DFT results

With r²SCAN, we obtain for CuAl₃P₂Se₂ (P-4m2) (-1% (001) biaxial strain) (remark: doubtful) a total (electronic + ionic) dielectric constant of 9.
Calculations on Al6AsN5 (P31m) with r2SCAN+rVV10 yield a ΔH_mix relative to AlN (P63mc) and AlAs (P63mc) of 175.4 meV atom⁻¹.